At the SCAN level, Hf4Ti3N7 [C2/m] (+1% uniaxial strain along [010]) shows an electronic DOS in a window of about ±0.4 eV centered on the Fermi energy of 0.371 states/eV per atom.
At the DFT-r2SCAN level, Ni₃CoSi₂ [Pmc2₁, #26] ([100]–[010] shear strain: +1.5%) shows an electronic DOS in a window of about ±0.4 eV centered on the Fermi energy of 0.493 states/eV per atom, an elastic strain energy of 0.760 meV per atom and a τ_shear of 1.410 GPa.
At the LDA (VWN) level, Ni₂CoTiSi₈ [Cmmm, #65] shows an electronic DOS in a window of about ±0.4 eV centered on the Fermi energy of 0.383 states/eV per atom.
According to DFT-r2SCAN, NbTaO₄ [Pmmm, #47] (+0.5% [010] uniaxial strain) has an electronic DOS in a window of about ±0.4 eV centered on the Fermi energy of 0.381 states/eV per atom, an elastic strain energy of 0.362 meV per atom and a σ_uniaxial (tensile > 0) of 2.456 GPa.
At the DFT (LDA) level, Al₇Ni₅Co₂ [P2/m, #10] ((010) biaxial strain, ε = +2.4%) shows an electronic DOS in a window of about ±0.4 eV centered on the Fermi energy of 0.479 states/eV per atom, an elastic strain energy of 9.352 meV per atom and a direction-averaged in-plane stress σip (positive for tension) of 5.875 GPa.
According to PBE+D3(BJ), monoclinic MoTe₂ ((001) biaxial strain, ε = +1%) has an electronic DOS in a window of about ±0.4 eV centered on the Fermi energy of 0.373 states/eV per atom, an elastic strain energy of 2.243 meV per atom and a direction-averaged in-plane stress σip (positive for tension) of 1.511 GPa.
At the DFT (LDA) level, MoWTe₄ [Pm, #6] ((001) biaxial strain, ε = +2%) shows an electronic DOS in a window of about ±0.4 eV centered on the Fermi energy of 0.360 states/eV per atom.
At the GFN1-xTB (tight binding) level, Ge₁₁C [Cm, #8] shows an electronic DOS in a window of about ±0.4 eV centered on the Fermi energy of 0.112 states/eV per atom.
According to DFT (LDA), CoReP [Pnma, #62] has an electronic DOS in a window of about ±0.4 eV centered on the Fermi energy of 0.818 states/eV per atom.
According to PW91, YRu3AlSi [P63/mmc] has an electronic DOS in a window of about ±0.4 eV centered on the Fermi energy of 0.973 states/eV per atom.
At the DFT-PBEsol level, Ti₂TaBa₃O₉ [P4/mmm, #123] ((001) biaxial strain, ε = +2%) shows an electronic DOS in a window of about ±0.4 eV centered on the Fermi energy of 0.191 states/eV per atom, an elastic strain energy of 11.00 meV per atom and a direction-averaged in-plane stress σip (positive for tension) of 6.852 GPa.
According to PBE+D3(BJ), W₃NbS₇Se [Pm, #6] (under uniaxial strain of +1.5% in the [010] direction, other dimensions fixed) (remark: doubtful) has an electronic DOS in a window of about ±0.4 eV centered on the Fermi energy of 0.231 states/eV per atom.
According to r2SCAN+rVV10, TiZr₂N₃ [C2/m, #12] has an electronic DOS in a window of about ±0.4 eV centered on the Fermi energy of 0.337 states/eV per atom.
At the DFT (LDA) level, AlGa₇Au₄ [Amm2, #38] shows an electronic DOS in a window of about ±0.4 eV centered on the Fermi energy of 0.287 states/eV per atom.
At the PBE+D3(BJ) level, Ruddlesden–Popper Co₂Sr₃O₅Cl₂ (-0.75% [110] uniaxial strain) shows an electronic DOS in a window of about ±0.4 eV centered on the Fermi energy of 0.574 states/eV per atom, a near-EF spin polarization of -67.15 %, an elastic strain energy of 0.456 meV per atom and a σ_uniaxial (tensile > 0) of -1.310 GPa.
According to DFT-PBE, W₈TiHf₃ [R3m, #160] (under uniaxial strain of +1.6% in the [0001] direction, other dimensions fixed) has an electronic DOS in a window of about ±0.4 eV centered on the Fermi energy of 0.482 states/eV per atom, an elastic strain energy of 4.878 meV per atom and a σ_uniaxial (tensile > 0) of 5.558 GPa.